Simulation summary

When diffusion of the pair of substitutional Cu and a vacancy on Ta sites along the (10-12) twin boundary in WC-type TaN is calculated with DFT (PBEsol) (remark: not checked against measurements; the defect probably lies lower away from the boundary; not relaxed in its magnetic state), the migration barrier along the easiest direction, referenced to bulk is 0.38 eV and the migration barrier in the easiest direction minus the bulk's, plus the segregation energy is -0.71 eV.